First-principles data

Compound, Symmetry, Case, Functional, Distance from Cr to O (the 2 nearest O) [Å], Distance from Cr to O (the 3rd to 4th nearest O) [Å]
wurtzite ZnO, P63mc, "Cr on Zn's site, charge +1, 3 unpaired electrons", DFT (PBEsol), 1.84, 1.86